First-principles data

HSE run on quartz (silica) (P3_221), Ge–H complex (Ge_Si–H_i), charge 0, spin 1/2, about C1 symmetry, nucleus: H with 1 O at 0.97 Å, part of the defect, 2.79 Å from the atom with the most spin (remark: this charge is never the stable one) finished: principal ¹H hyperfine value (smallest in size) = -0.80 MHz, principal ¹H hyperfine value (middle in size) = -2.25 MHz, principal ¹H hyperfine value (largest in size) = 3.40 MHz
ωB97M-V/SMD//B3LYP-D4 run on wet-etch step in which HF2⁻(aq) breaks the Ge-Ge bond of Ge(GeH3)(SiH3)(OH)-GeH3 (cluster model of SiGe), with 3 extra water molecules treated explicitly, 1 mol L⁻¹ etchant, direct pathway involving no adduct (remark: this method missed its lab check) finished: electronic energy of the reactant complex relative to the separated reactants = -42.0 kJ/mol, electronic energy of the first intermediate relative to the separated reactants (with the bond broken and a new group on the center) = 51.2 kJ/mol, electronic energy of the second transition state relative to the separated reactants (Ge-F forms and 3 H transfers) = 80.0 kJ/mol, electronic energy of the second intermediate relative to the separated reactants (with the bond broken and a new group on the center) = 73.1 kJ/mol, electronic energy of the third transition state relative to the separated reactants (2 H transfers) = 86.6 kJ/mol, electronic energy of the product complex relative to the separated reactants = -39.2 kJ/mol
scalar-relativistic ωB97M-V run on pair of neutral P and Tl atoms in vacuum, ΔE = E_pair − ΣE_atom, lowest electronic state identified (remark: not checked against measurements; lacks spin-orbit coupling, which matters here) finished: interaction energy (1 Å apart) = 139.9 eV, interaction energy (1.1 Å apart) = 89.25 eV, interaction energy (1.2 Å apart) = 57.77 eV, interaction energy (1.3 Å apart) = 37.55 eV, interaction energy (1.4 Å apart) = 24.24 eV, interaction energy (1.5 Å apart) = 15.36 eV
LAK on r2SCAN geometries run on amorphous InGaZnO_x (In/Ga/Zn molar ratio 1/3/6), Ga atom (neighbours O at 1.80, 1.83, 1.86 and 1.93 Å; nearest metal Zn at 3.02 Å; 3.93 Å from the defect) at an O vacancy (charge +1; the missing O was bonded to 1 Ga and 3 Zn; nearest metals Zn at 1.7 Å, Zn at 1.7 Å, Zn at 2.5 Å, Ga at 2.8 Å and Zn at 3.1 Å) (remark: not checked against measurements; a learned potential made the glass; the isotropic part lacks core polarization; this form is never the stable one in HSE06) finished: isotropic ⁶⁹Ga hyperfine coupling = 43.1 MHz, principal ⁶⁹Ga hyperfine value (smallest in size) = 41.5 MHz, principal ⁶⁹Ga hyperfine value (middle in size) = 41.7 MHz, principal ⁶⁹Ga hyperfine value (largest in size) = 46.1 MHz
HSE run on rutile tin dioxide, F–vacancy complex (F_O–V_Sn), charge -2, spin 1/2, about C1 symmetry, nucleus: Sn with 6 O at 2.03 to 2.07 Å, 3.95 Å from the atom with the most spin (remark: the isotropic part lacks core polarization) finished: principal ¹¹⁹Sn hyperfine value (smallest in size) = 20.8 MHz, principal ¹¹⁹Sn hyperfine value (middle in size) = 21.6 MHz, principal ¹¹⁹Sn hyperfine value (largest in size) = 21.7 MHz
HSE run on wurtzite Al0.75Sc0.25N with compensating vacancies on 2.08% of the cation sites and compensating vacancies on 2.08% of the N sites, stress-free, one quasi-random Al35Sc12N47 cell finished: lattice constant a = 3.235 Å, lattice constant c = 4.966 Å
LAK on r2SCAN geometries run on amorphous InGaZnO4, Zn atom (bonded to 5 O; 3.82 Å from the defect) at an O vacancy holding one H (charge +1; as H on metal; the missing O was bonded to 3 In and 1 Ga; nearest metals In at 1.9 Å, In at 2.1 Å, Ga at 2.4 Å, In at 2.4 Å and Ga at 3.3 Å) (remark: such values missed their lab check; a learned potential made the glass; includes a lasting rearrangement of the glass) finished: quadrupole coupling C_Q of ⁶⁷Zn = -13.6 MHz
PBEsol on r2SCAN geometries run on TiSi2 (Fddd), Rh migration by the vacancy mechanism, on Ti's site, paired with a vacancy of Ti, axes a < b < c (remark: not checked against measurements; an upper bound; activation energies built on it missed their lab check) finished: migration barrier (along [1-10]) = 4.13 eV, upper bound on the migration barrier (within the (001) plane) = 4.57 eV, upper bound on the migration barrier (in all three dimensions) = 4.57 eV, top of the highest hop in which the guest moves (above the lowest guest-vacancy pair) = 4.00 eV
r2SCAN+rVV10 run on single Cu adatom on one pseudomorphic layer of Pd grown on Mo(110) (remark: not checked against measurements; the added element's arrangement is assumed) finished: hopping diffusion barrier in the easiest direction = 0.319 eV
ωB97M-V/C-PCM//B3LYP-D4 run on Ge–Si hydrolysis (cluster: Ge(OH)2F-SiH3, model for: SiGe, reagent and solvent: water), microsolvated by 3 additional waters, in pure water, associative channel (remark: this method missed its lab check; in ωB97M-V/SMD it lies below a neighboring minimum, so is no barrier from that side) finished: Gibbs energy of the second transition state relative to the separated reactants (Ge-Si breaks, 25 °C) = 186.9 kJ/mol
scalar-relativistic PBE0 run on an isolated pair of neutral Sn and Os atoms, lowest electronic state found, head-on collision, by centre-of-mass energy (remark: not checked against measurements; lacks spin-orbit coupling, which matters here) finished: distance of closest approach (at 1 eV) = 1.954 Å, distance of closest approach (at 3 eV) = 1.887 Å, distance of closest approach (at 10 eV) = 1.736 Å, distance of closest approach (at 30 eV) = 1.522 Å, distance of closest approach (at 100 eV) = 1.245 Å
harmonic transition-state theory on r2SCAN+rVV10//rev-vdW-DF2 run on elementary step SiCl3CH3* → CH3* + SiCl3* over silicon-terminated ZrSi2(021) indexed with c < a < b (remark: the same calculation in rev-vdW-DF2 missed its lab check on barriers) finished: log10 of the forward rate constant in s⁻¹ (200 °C) = -7.1, log10 of the forward rate constant in s⁻¹ (300 °C) = -3.8, log10 of the forward rate constant in s⁻¹ (400 °C) = -1.4, log10 of the backward rate constant in s⁻¹ (300 °C, per site at unit coverages) = -14.2, log10 of the reaction probability per collision from the gas (300 °C) = -16.6
GGA-PBEsol run on face-centered cubic cobalt, Co vacancy hopping, path: a nearest-neighbour hop (remark: the same calculation in RPBE missed its lab check) finished: migration volume (positive if pressure raises the barrier) = 1.4 Å³, slope of the migration barrier with tensile biaxial strain in the (111) plane (minimum over orientations) = -41 meV/%, slope of the migration barrier with tensile biaxial strain in the (111) plane (maximum over orientations) = -19 meV/%, slope of the migration barrier with tensile strain under uniaxial stress along [100] (minimum over orientations) = -78 meV/%, slope of the migration barrier with tensile strain under uniaxial stress along [100] (maximum over orientations) = 31 meV/%
HSE06 on r2SCAN geometries run on amorphous InGaZnO_x (In/Ga/Zn molar ratio 1/1/4), O atom (bonded to 1 Ga and 2 Zn; 2.94 Å from the defect) at an O vacancy (charge 0; the missing O was bonded to 2 Ga and 1 Zn; nearest metals Ga at 1.4 Å, Ga at 1.6 Å, Zn at 1.7 Å, Ga at 3.1 Å and Ga at 3.5 Å) (remark: such values missed their lab check; a learned potential made the glass; the sign means little, as η is near 1) finished: quadrupole coupling C_Q of ¹⁷O = -4.01 MHz
harmonic transition-state theory on rev-vdW-DF2 run on SiI3N(C(CH3)(NCH(CH3)2))(CH(CH3)2)* → iPr-amd* + SiI3* on the Ni/Si-terminated NiSi(111) surface, iPr-amd: N,N'-diisopropylacetamidinate (remark: this method missed its lab check on barriers; a lower, chelated state may have been missed; only an estimate, as no saddle converged) finished: log10 of the forward rate constant in s⁻¹ (200 °C) = 13.0, log10 of the forward rate constant in s⁻¹ (300 °C) = 13.1, log10 of the forward rate constant in s⁻¹ (400 °C) = 13.1
HISS run on magnesium oxide (MgO), S dopant on an O site (S_O), total magnetization (μB): 0 for q = +2, 1 for q = +1 finished: mass-weighted displacement ΔQ between the charge states (+2/+1) = 4.62 amu^½ Å, largest displacement of an atom between the charge states (+2/+1) = 0.80 Å